DFT results

According to r2SCAN meta-GGA, intermetallic MgPt (P213) has a mean imaginary relative permittivity ε″ due to interband transitions in the 800–2500 nm range of 45.8, a spectrally averaged (700–1350 nm) volume-normalised absorption of a small nanosphere in water of 4.0 μm² per μm³ and a spectrally averaged (400–700 nm) volume-normalised absorption of a small nanosphere in water of 21.4 μm² per μm³.
According to r2SCAN+rVV10, layered perovskite Rb2MgF4 has a magnetization M of 0.0 μ_B/atom.
According to r2SCAN meta-GGA, the aluminum oxide Al2O3 (Pbcn) has a proportion of κL due to wave-like phonon tunnelling at room temperature (Boltzmann equation, r2SCAN) of 4 %, a κL,max/κL,min at room temperature (r2SCAN, BTE) of 1.20 and a Γ_4ph/Γ_total of heat-carrying phonons at room temperature (r2SCAN, BTE) of 3 %.
According to r2SCAN meta-GGA, the mercury tin fluoride Hg3SnF6 (P21/c) has a computed Kane energy at the minimum direct band gap of 3.33 eV.